DFT results

PBE0-D3(BJ)/SMD//B3LYP-D4 run on aqueous cleavage of the Si-O bond of Si(OH)2(O⁻)-OSiH3 (a cluster model of SiO2 in an alkali) by F⁻, 3 further explicit waters, etchant at 1 mol/L, associative path (remark: this method missed its lab check; continuum solvation is poor at so high a charge) finished: free energy of the pre-reaction complex with respect to the isolated reactants at 25 °C = 10.4 kJ mol⁻¹, first transition-state free energy referenced to the reactants at infinite separation (silicon–fluorine bond formation, 25 °C) = 60.3 kJ mol⁻¹, relative Gibbs energy of the intermediate adduct (25 °C, separated reactants taken as zero) = 51.2 kJ mol⁻¹, Gibbs energy of the Si–O cleavage transition state (TS2) at 25 °C measured from the reactants at infinite separation = 57.8 kJ mol⁻¹, Gibbs free energy of the product complex relative to the separated reactants at 25 °C = 18.8 kJ mol⁻¹